Computed values

Within a collision-limit estimate on ωB97M(2)//PBE0-D3(BJ), the gas-phase reaction Cu(nacnac)(N2) → Cu(nacnac) + N2 (nacnac: N,N'-dimethyl-2,4-pentanediiminato) (remark: not checked against measurements) is found to have a log10 k∞ (s⁻¹), upper bound, 200 °C of 9.9, a log10 k∞ (s⁻¹), upper bound, 300 °C of 11.1 and a log10 k∞ (s⁻¹), upper bound, 400 °C of 12.0.